{"compound": "InNb2S4", "space_group": "Imm2", "system": "start: PBEsol", "method": "G0W0@PBEsol", "quasiparticle residue Z_F at the Fermi surface in G₀W₀ starting from PBEsol": 0.646, "quasiparticle band narrowing at the Fermi energy (G₀W₀ on top of PBEsol) [%]": -16, "occupied band width W_occ (G0W0 starting from PBEsol) [eV]": 7.13}
{"compound": "Sb3Te2", "space_group": "R-3m", "system": "start: PBEsol", "method": "G0W0@PBEsol", "quasiparticle residue Z_F at the Fermi surface in G₀W₀ starting from PBEsol": 0.729, "quasiparticle band narrowing at the Fermi energy (G₀W₀ on top of PBEsol) [%]": -7, "occupied band width W_occ (G0W0 starting from PBEsol) [eV]": 5.39}